{"compound": "beta-MnNi", "system": "+2% (001) biaxial strain", "method": "GGA-PBEsol", "density of electronic states g(E) within roughly 0.2 eV on either side of the Fermi level [states/eV per atom]": 0.687, "mean carrier speed at the Fermi energy [10⁵ m/s]": 3.798, "spin polarisation in the vicinity of the Fermi level [%]": -56.02, "max. atomic spin moment m_s [μ_B]": 3.362, "average in-plane normal stress (+ tensile, − compressive) [GPa]": 2.699}
{"compound": "Cd4Mg3SeTe6", "space_group": "Cm", "method": "optB86b-vdW", "remark": "doubtful: it includes the strain energy of another functional's geometry", "ΔE_f [eV atom⁻¹]": -0.61}
{"compound": "4H-ZnS", "system": "+0.75% (0001) biaxial strain", "method": "GGA-PBEsol", "frequency of the lowest Γ-point optical mode (negative values denote imaginary frequencies) [cm-1]": 55.29, "mean high-frequency relative permittivity": 6.034, "n_avg (long-wavelength limit, mean over directions)": 2.456, "Δn (n_e − n_o)": -0.001, "experiment": "unstrained ZnS (phase not stated): refractive index = 2.37 (single value); unstrained ZnS (sphalerite, F-43m): electronic permittivity = 5.2; unstrained ZnS (wurtzite, P63mc): size of the birefringence = 0.004 (single crystal, at 1400 nm)"}
{"compound": "Hf3Ge2", "space_group": "P4/mbm", "system": "-3% biaxial strain in the (110) plane, other dimensions held", "method": "r2SCAN meta-GGA", "density of electronic states g(E) within roughly 0.2 eV on either side of the Fermi level [states/eV per atom]": 0.590, "strain energy E_s [meV atom⁻¹]": 37.08, "average in-plane normal stress (+ tensile, − compressive) [GPa]": -11.36}
{"compound": "cubic perovskite CaNbO3", "space_group": "Pm-3m", "method": "DFT-LDA", "ΔE_f [eV atom⁻¹]": -3.04}
{"compound": "HfSi2N4", "space_group": "Pm", "system": "pressure: 10 GPa", "method": "GFN1-xTB (tight binding)", "remark": "doubtful", "CBM effective mass [mₑ]": 3.12}
{"compound": "AlIn2AsSb2", "space_group": "P3m1", "system": "pressure: 6 GPa", "method": "GGA-PBEsol", "a-axis lattice constant [Å]": 4.291, "c [Å]": 10.47, "mass density [g/cm³]": 5.723, "average nearest-neighbor distance [Å]": 2.562, "shortest As–neighbor distance in the first coordination shell [Å]": 2.394, "longest As bond length in the first coordination shell [Å]": 2.593}
{"compound": "BiSrSi2", "space_group": "P4/mmm", "system": "pressure: 0.5 GPa", "method": "PBE+SOC", "volume [Å^3/atom]": 25.1}
{"compound": "SnHfSrBaO6", "space_group": "P42/mmc", "system": "-3% (001) biaxial strain", "method": "PET-MAD-S 1.6 (machine-learned potential)", "strain energy E_s [meV atom⁻¹]": 32.37, "average in-plane normal stress (+ tensile, − compressive) [GPa]": -13.10}
{"compound": "ZrTiO4", "space_group": "I41/a", "method": "PW91", "ΔE_f [eV atom⁻¹]": -3.45, "experiment": "ZrTiO4 (Pbcn): formation enthalpy = -2024.1 kJ/mol (298 K)"}
{"compound": "Al2Sc3N5", "space_group": "C2/m", "system": "-1.5% (100) biaxial strain", "method": "PET-OMAD-S (machine-learned potential)", "volume [Å^3/atom]": 9.9}
{"compound": "Mo5W3", "space_group": "C2", "system": "+1.2% (001) biaxial strain", "method": "GGA-PBEsol", "density of electronic states g(E) within roughly 0.2 eV on either side of the Fermi level [states/eV per atom]": 0.573, "average in-plane normal stress (+ tensile, − compressive) [GPa]": 5.719}